Simulation summary

Within optB88-vdW//rev-vdW-DF2, the dissociation of adsorbed MoCl into adsorbed Mo and Cl on Mo(110) with 6.2 preadsorbed I atoms per nm² (simulation cell of 1.12 nm² in the surface plane) (remark: the same calculation in rev-vdW-DF2 missed its lab check on clean surfaces' barriers; the barrier may be too high, as the path starts above the reactants' lowest state) is found to have an E<sub>TS</sub> − E<sub>IS</sub>, with the adsorbed reactant as initial state of 0.64 eV, an activation energy of the reverse reaction from the separately adsorbed products of 0.94 eV and a TS energy shift, covered minus clean surface, gas-referenced of 1.19 eV.